Computed values

Compound; Symmetry; System; Method; Remark; Result
monoclinic HfO2; P21/c; W on Hf's site next to interstitial O; PBE0; the host may rearrange around W_Hf–O_i(-3); pairing energy (energy released on pairing) for W_Hf⁻ + Oᵢ²⁻ → (W_Hf-Oᵢ)³⁻ 0.01 eV
β-Ga2O3; C2/m; Hf on Ga's site next to N on O's site; PBE0; -; "pairing energy (energy released on pairing) for Hf_Ga⁺ + N_O²⁺ → (Hf_Ga-N_O)³⁺ -0.93 eV; pairing energy (energy released on pairing) for Hf_Ga⁺ + N_O⁺ → (Hf_Ga-N_O)²⁺ -0.63 eV; pairing energy (energy released on pairing) for Hf_Ga⁺ + N_O⁰ → (Hf_Ga-N_O)⁺ -0.37 eV; pairing energy (energy released on pairing) for Hf_Ga⁺ + N_O⁻ → (Hf_Ga-N_O)⁰ 0.42 eV"
4H-SiC; P63mc; Be on Si's site next to Sc on Si's site; r²SCAN; Be_Si–Sc_Si can rearrange into a lower defect; "pairing energy (energy released on pairing) for Be_Si⁰ + Sc_Si⁰ → (Be_Si-Sc_Si)⁰ 0.60 eV; pairing energy (energy released on pairing) for Be_Si⁻ + Sc_Si⁰ → (Be_Si-Sc_Si)⁻ 0.64 eV; pairing energy (energy released on pairing) for Be_Si⁻ + Sc_Si⁻ → (Be_Si-Sc_Si)²⁻ 0.10 eV; pairing energy (energy released on pairing) for Be_Si²⁻ + Sc_Si⁻ → (Be_Si-Sc_Si)³⁻ -0.81 eV"
2H-MoS2; P63/mmc; Se on S's site next to interstitial H; r²SCAN; -; "pairing energy (energy released on pairing) for Se_S⁰ + Hᵢ⁺ → (Se_S-Hᵢ)⁺ 0.06 eV; pairing energy (energy released on pairing) for Se_S⁰ + Hᵢ⁰ → (Se_S-Hᵢ)⁰ 0.00 eV; pairing energy (energy released on pairing) for Se_S⁰ + Hᵢ⁻ → (Se_S-Hᵢ)⁻ 0.03 eV"
wurtzite gallium mononitride; -; Ga vacancy paired with a substitutional Zn impurity at the Ga site; r²SCAN; "Zn_Ga–v_Ga(+1) can rearrange into a lower defect; the host may rearrange around Zn_Ga–v_Ga(+1); Zn_Ga–v_Ga can rearrange into a lower defect"; pairing energy (energy released on pairing) for Zn_Ga⁰ + V_Ga⁺ → (Zn_Ga-V_Ga)⁺ 0.85 eV
monoclinic zirconium(IV) oxide; -; Zr vacancy paired with a substitutional Ge impurity at the Zr site; PBE0; "the host may rearrange around Ge_Zr–v_Zr(0); the host may rearrange around v_Zr(0); v_Zr can rearrange into a lower defect"; pairing energy (energy released on pairing) for Ge_Zr⁰ + V_Zr⁰ → (Ge_Zr-V_Zr)⁰ 0.75 eV
α-quartz silicon(IV) oxide; P3₂21; O vacancy paired with a substitutional As impurity at the Si site; r²SCAN; "the host may rearrange around As_Si–v_O(+2); As_Si–v_O(+2) may not be converged"; pairing energy (energy released on pairing) for As_Si⁺ + V_O⁺ → (As_Si-V_O)²⁺ 1.71 eV
alpha-Al2O3; R-3c; Hf on Al's site next to Zn on Al's site; PBE0; Hf_Al–Zn_Al(-2) is lower with its parts further apart; pairing energy (energy released on pairing) for Hf_Al⁻ + Zn_Al⁻ → (Hf_Al-Zn_Al)²⁻ -0.05 eV
diamond-cubic Ge; Fd-3m; Bi on Ge's site next to N on Ge's site; HSE; -; pairing energy (energy released on pairing) for Bi_Ge⁺ + N_Ge⁻ → (Bi_Ge-N_Ge)⁰ 1.40 eV
β-trisilicon tetranitride; P6₃/m; substitutional Ge impurity at the Si site paired with a substitutional Al impurity at the Si site; HSE; "Al_Si–Ge_Si(-3) has rearranged away from the named sites; some electrons of Al_Si–Ge_Si(-3) may be the host's own"; pairing energy (energy released on pairing) for n-type limit, EF = Ec -0.67 eV
ZB gallium monoarsenide; -; substitutional Mg impurity at the Ga site paired with a substitutional C impurity at the As site; HSE; -; pairing energy (energy released on pairing) for C_As⁻ + Mg_Ga⁻ → (C_As-Mg_Ga)²⁻ -0.14 eV
InGaZnO4; P2/m; Sn on In's site next to Zn on Ga's site, an ordered alloy; HSE; -; "pairing energy (energy released on pairing) for p-type limit, EF = Ev 0.02 eV; pairing energy (energy released on pairing) for EF = Ev + Eg/2 0.32 eV; pairing energy (energy released on pairing) for n-type limit, EF = Ec 0.32 eV; pairing energy (energy released on pairing) for neutral pair from neutral constituents 2.70 eV"
zincite (zinc monoxide); -; substitutional N impurity at the O site paired with a substitutional N impurity at the O site; HSE; -; "pairing energy (energy released on pairing) for N_O⁺ + N_O⁺ → (N_O-N_O)²⁺ 3.70 eV; pairing energy (energy released on pairing) for N_O⁻ + N_O⁰ → (N_O-N_O)⁻ 0.39 eV; pairing energy (energy released on pairing) for N_O⁻ + N_O⁻ → (N_O-N_O)²⁻ -0.47 eV"
diamond cubic elemental silicon; Fd3̄m; Cl interstitial defect paired with a Sb substitutional; HSE; Sb_Si–Cl_i(+2) is lower with its parts further apart; pairing energy (energy released on pairing) for Sb_Si⁺ + Clᵢ⁺ → (Sb_Si-Clᵢ)²⁺ -0.45 eV